DFT results

β-nickel diphosphate was studied in r²SCAN, with a whole hole, where its cross-section at the first peak of the O K edge with a whole hole equals 0.191 Mb, its first peak of the O K edge with a whole hole equals 532.35 eV, its first inflection of the O K edge with a whole hole equals 531.8 eV and its tallest peak of the O K edge with a whole hole equals 536.7 eV.
HoPtGa [Pnma] was studied in DFT (r2SCAN), where its plasma energy in r2SCAN equals 4.29 eV, its resistivity at 300 K of a square wire 8 nm wide in r2SCAN equals 36.2 μΩ cm, its phonon-limited resistivity at 77 K by Ziman's formula in r2SCAN equals 6.82 μΩ cm, its Drude lifetime of the electrons at 300 K in r2SCAN equals 8.0 fs, its rise of the phonon-limited resistivity with temperature at 300 K equals 0.345 % per K and its ratio of the highest to the lowest resistivity by direction in r2SCAN equals 1.92.
TiTe (titanium monotelluride) [Pnma] was studied in DFT (r2SCAN), where its shear modulus equals 46 GPa and its Young's modulus equals 106 GPa.
Within AMSET, without screening, in r²SCAN with spin-orbit coupling, 1T-SnSe2 [P-3m1] (temperature: 600, carriers: holes, doping: 19) is found to have a Seebeck coefficient with 10¹⁹ holes per cm³ at 600 K by AMSET of 473 μV/K.